Task: estimate the DFT (PBEsol) result for ordered Mo$_{0.75}$W$_{0.25}$O$_{3}$ (space group P1) (under biaxial strain of +3% in the (001) plane, other dimensions fixed).
Answer: E$_{strain}$ 7.866 meV atom⁻¹ and mean biaxial stress (tension positive) 3.328 GPa

Task: estimate the r2SCAN meta-GGA result for Ge$_{7}$Si$_{3}$Sn$_{2}$ (space group P3m1) (strained +1.5% in shear between [1-100] and [11-20]).
Answer: E$_{strain}$ 0.743 meV atom⁻¹ and stress in shear 0.683 GPa